compound, space group, system, theory, result
La2Rh4IrB4, Fmmm, -, r2SCAN meta-GGA, quadrupole coupling size (Ir) 398 MHz; highest NQR line (Ir) 225 MHz
Rb3HoSb2Te6, C2/m, -, r2SCAN+rVV10 shifted to the HSE06 gap, direct absorption at 589 nm 11 per μm
AuGa2Te4, P-42m, -, r2SCAN+rVV10, field gradient Vzz (Au) -8.13 ×10²¹ V/m²; field gradient's asymmetry (Au) 0.00; quadrupole coupling size (Au) 108 MHz; highest NQR line (Au) 53.8 MHz
Ag14AuBi, Amm2, -, r2SCAN meta-GGA, field gradient Vzz (Au) -6.91 ×10²¹ V/m²; field gradient's asymmetry (Au) 0.24; quadrupole coupling size (Au) 91.4 MHz; highest NQR line (Au) 46.2 MHz
Ba2NiIrIn4, Amm2, 193Ir Mössbauer spectrum, r2SCAN meta-GGA, quadrupole splitting (Ir) 3.18 mm/s; field gradient Vzz (Ir) 20.6 ×10²¹ V/m²; field gradient's asymmetry (Ir) 0.03
KTm2Cu3Se5, Cmcm, "neutral Tm vacancy, Tm-rich", r2SCAN meta-GGA, unrelaxed formation energy 6.69 eV
rhodium sulfate, R-3, at a temperature of 300 K, r2SCAN meta-GGA, median free path (heat carriers) 19 nm; median speed (heat carriers) 2.8 km/s; median lifetime (heat carriers) 6.9 ps
cubic pyrochlore yttrium pyrogermanate, -, "substitutional gadolinium impurity at the yttrium site (GdY), in the growth regime where the defect forms most readily", r2SCAN with HSE06 band edges, formation energy with Fermi level in mid gap 0.11 eV